{"compound": "B33 CuZr", "system": "+3% [001] uniaxial strain", "method": "GGA-PBEsol", "theoretical energy band gap [eV]": 0.00}